Simulation summary

monoclinic Au-Ag compound Au2Ag3 [No. 12], (001) facet, film thickness 4.5 Å by hybrid DFT (HSE06) => calculated energy band gap 0.00 eV
tetragonal Fe-Co compound Fe3Co2 [No. 123], (110) facet, film thickness 7.9 Å by hybrid DFT (HSE06) => calculated energy band gap 0.00 eV
trigonal La-Pd-Zn-Al compound La3Pd6Zn2Al [No. 164] by HSEsol => calculated energy band gap 0.00 eV
monoclinic TiSn3S7Se [No. 6], 2D sheet, thickness 1 layer by HSE06+D3 => calculated energy band gap 1.02 eV